Calculated properties

Crystal	Symmetry	System	Functional	out-of-plane strain ε_⊥ for the (001) orientation [%]
tetragonal Mg2CdZnO4	P-4m2	+3% biaxial strain in the (001) plane	r2SCAN meta-GGA	-4.967